| compound | symmetry | case | method | remark | result |
|---|---|---|---|---|---|
| NbTaTi3(110) surface | C2/m | 12.8 Å thick layer | DFT-r2SCAN | - | work function 3.59 eV |
| MnIr3 | Pm-3m | (111) surface, 4.4 Å film | vdW-DF-cx | doubtful: it includes the strain energy of another functional's geometry | surface formation energy 3.24 J m-2 |
| copper aluminum ditelluride (CuAlTe2) | I-42d | Ge_Cu, on 1 of 8 sublattice sites | DFT-HSE06 | doubtful: it includes the strain energy of another functional's geometry | substitution energy E_sub 3.22 eV |
| Ti4NbN4 | I4/m | neutral Ti vacancy, 36-atom cell | HSE12 | - | electronic DOS in a window of about ±0.4 eV centered on the Fermi energy 0.301 states/eV per atom |